Computed values

Crystal  Symmetry  System  Theory  Remark  Surface energy [J/m2]
ThPd3Au4  P4mm  (001) surface  DFT-r2SCAN  -  1.02
La2O2(O2)  C2/m  (001) surface  DFT-r2SCAN  -  0.83
Th3Ni3Sb4  I-43d  (310) surface, no spin  DFT-r2SCAN  may be polar  1.39
AlSe  R3m  (0001) surface  r²SCAN+rVV10  -  0.12
Zr15WO9N16  R3  (01-12) surface  DFT-r2SCAN  may be polar  1.90
Rh2Pt3Bi2Sb4  P-3m1  (0001) surface  r²SCAN+D3  -  0.50
Ba6Zn2Ta3WO18  I4/mmm  (116) surface  DFT-r2SCAN  -  1.01
Rh2ZnGa  Fm-3m  (110) surface  DFT-r2SCAN  -  1.88